Compound & Symmetry & System & Theory & Remark & Isotropic HFCC for ¹³C [MHz] & Axial component b of the carbon-13 hyperfine tensor (A∥ = a + 2b) [MHz] \\
\hline
4H-SiC & P63mc & interstitial C next to interstitial C, 4H polytype, charge +1, spin 1/2, about Cs symmetry, nucleus: C with 1 C at 1.39 Å and 3 Si at 1.88 to 1.89 Å, 1.39 Å from the atom with the most spin & r2SCAN on HSE06 geometries & in a test radical the isotropic part was over 25% off the all-electron value & 6.23 & 11.0 \\
cubic carbon & Fd-3m, #227 & substitutional aluminum impurity, charge 0, spin 1/2, about C3v symmetry, nucleus: C with 4 C at 1.53 to 1.54 Å, 3.72 Å from the atom with the most spin, mean of 3 alike & r2SCAN on HSE06 geometries & in a test radical the isotropic part was over 25% off the all-electron value & 3.38 & 1.59 \\
β-trisilicon tetranitride & P6_3/m, #176 & complex of a nitrogen vacancy and a carbon dopant on a silicon site, charge 0, spin 1/2, on the N site with 3 Si at a mean 1.73 Å, about Cs symmetry, nucleus: C with 3 N at 1.45 to 1.46 Å, part of the defect and with the most spin & r2SCAN on HSE06 geometries & in a test radical the isotropic part was over 25% off the all-electron value & 302 & 73.5 \\
sinoite (disilicon dinitride oxide) & - & complex of interstitial hydrogen and a carbon dopant on a nitrogen site, charge -1, spin 1/2, about C1 symmetry, nucleus: C with 1 H at 1.76 Å and 3 Si at 1.77 to 1.78 Å, part of the defect, 1.76 Å from the atom with the most spin & r2SCAN on HSE06 geometries & this charge is never the stable one; in a test radical the isotropic part was over 25% off the all-electron value & 77.4 & 33.5 \\